According to PBEsol, Ru2CoNiGe4 [Cm] has a lowest optical phonon at the zone centre (negative if imaginary) of 97.18 cm⁻¹. According to PBEsol, ZnSc₆Se₅ [C2/m, no. 12] has a lowest optical phonon at the zone centre (negative if imaginary) of 90.93 cm⁻¹. According to PET-MAD-S 1.6 (machine-learned potential), Nb₂TiGe₂ [P4/mbm, no. 127] has a lowest optical phonon at the zone centre (negative if imaginary) of 120.2 cm⁻¹. According to PBEsol, ZnCu₂Br₄ [I-42m, no. 121] has a lowest optical phonon at the zone centre (negative if imaginary) of 53.26 cm⁻¹.